Computed values

r²SCAN run on LaMnGe₃ (space group P6₃/mmc, No. 194) finished: mean Bader basin volume (La) = 21.5 Å³, mean Bader basin volume (Mn) = 12.8 Å³, mean Bader basin volume (Ge) = 22.1 Å³